DFT results

[HSE06 with spin-orbit coupling where it matters, over all directions] LiInSeS (P3m1), carriers: electrons: CBM effective mass = 0.40 m0
[r2SCAN, without spin-orbit coupling, over all directions] rhombohedral YCl₃ (R-3c): CBM effective mass = 1.14 m0